The reaction Si-C + H2O → Si-OH + H-C of one molecule with one Si-C bond in amorphous Si42C10O64 cell representing H-free SiOC with 9 at.% C (at one 1.89 Å bond picked as typical, with the attacked Si bonded to 3 O and 1 C, and the leaving C to 4 Si at angles of 107°, 114° and 117° to the bond) was studied in r2SCAN+rVV10 (remark: the glass is a bond-switching model), where its ZPE correction to the energy of the reactant complex (relative to the isolated molecule and pristine glass) equals 0.11 eV, its transition-state ΔZPE with respect to the free molecule and the bare glass equals -0.01 eV and its zero-point energy correction to the reaction energy (relative to the free gas and the empty glass) equals 0.15 eV.
The reaction B-O + HCl → B-Cl + H-O of one molecule with one B-O bond in borophosphosilicate glass with three B and two P to 14 Si (modelled as Si28B6P4O75) (at one 1.35 Å bond picked for a low product, with the attacked B bonded to 3 O, and the leaving O to 1 B and 1 Si at an angle of 134° to the bond) was studied in r2SCAN+rVV10 (remark: the glass is a bond-switching model), where its ZPE correction to the energy of the reactant complex (relative to the isolated molecule and pristine glass) equals 0.07 eV.
Within r2SCAN+rVV10, the reaction Si-O + H2S → Si-SH + H-O of one molecule with one Si-O bond in amorphous organosilicate dielectric (SiCOH) averaging 0.67 methyl groups per silicon atom (simulated as Si27C18O45H54) (at one 1.63 Å bond picked for a low transition state, with the attacked Si bonded to 4 O, and the leaving O to 2 Si at an angle of 126° to the bond) (remark: the glass is a bond-switching model) is found to have a ZPE correction to the energy of the reactant complex (relative to the isolated molecule and pristine glass) of 0.06 eV, a transition-state ΔZPE with respect to the free molecule and the bare glass of 0.00 eV and a zero-point energy correction to the reaction energy (relative to the free gas and the empty glass) of 0.12 eV.
The reaction Si-C + NH3 → Si-NH2 + H-C of one molecule with one Si-C bond in hydrogenated amorphous silicon carbide (SiC:H) with 42% H (modelled as Si40C44H60) (at one 1.9 Å bond picked as typical, with the attacked Si bonded to 4 C, and the leaving C to 2 H and 2 Si at angles of 106°, 108° and 109° to the bond) was studied in r2SCAN+rVV10 (remark: the glass is a bond-switching model), where its ZPE correction to the energy of the reactant complex (relative to the isolated molecule and pristine glass) equals 0.10 eV, its transition-state ΔZPE with respect to the free molecule and the bare glass equals 0.03 eV and its zero-point energy correction to the reaction energy (relative to the free gas and the empty glass) equals 0.15 eV.